First-principles data

According to r²SCAN, O interstitial defect in amorphous InGaZnO4 (charge -2, as an oxide ion, with O bonded to Ga at 1.86 Å, Ga at 1.92 Å, Zn at 1.94 Å, Zn at 2.50 Å) (remark: a learned potential made the glass) has a highest harmonic LVM wavenumber of the defect in a rigid host of 660 cm^-1 and an AIM charge q(O) of that atom of -1.34 e.